First-principles data

## YAs3S6 [R-3, No. 148]
DFT-HSE06 results
n-channel DIBL coefficient: 92 mV/V
channel electron mobility in the transport direction: 7.7 cm² V⁻¹ s⁻¹
Fröhlich scattering rate of electrons in the channel: 297.3 per ps
NMOS subthreshold slope: 75 mV per decade

## Sc2CBr2 [R-3m, No. 166]
DFT-HSE06 results
n-channel DIBL coefficient: 88 mV/V
channel electron mobility in the transport direction: 88.2 cm² V⁻¹ s⁻¹
Fröhlich scattering rate of electrons in the channel: 45.8 per ps
NMOS subthreshold slope: 75 mV per decade

## CsYHgSe3 [Cmcm, No. 63]
DFT-HSE06 results
n-channel DIBL coefficient: 79 mV/V
channel electron mobility in the transport direction: 57.8 cm² V⁻¹ s⁻¹
Fröhlich scattering rate of electrons in the channel: 131.2 per ps
NMOS subthreshold slope: 74 mV per decade

## Tl2Hg3Se4 [C2/c, No. 15]
DFT-HSE06 results
n-channel DIBL coefficient: 62 mV/V
channel electron mobility in the transport direction: 87.9 cm² V⁻¹ s⁻¹
Fröhlich scattering rate of electrons in the channel: 81.6 per ps
NMOS subthreshold slope: 71 mV per decade